First-principles data

Q: What does r2SCAN meta-GGA give for interstitial Zn at the Ga-core 90° Lomer dislocation in gallium monoarsenide (#216) (Burgers vector 1/2⟨110⟩, line along ⟨110⟩, glide plane (001), core structure: 5/7 ring, one defect per 16.0 Å of line) (remark: not checked against measurements; the crystal between the cell's cores is strongly sheared)?
A: The charge transition level ε(+2/0) in the bulk, relative to the VBM is 0.55 eV.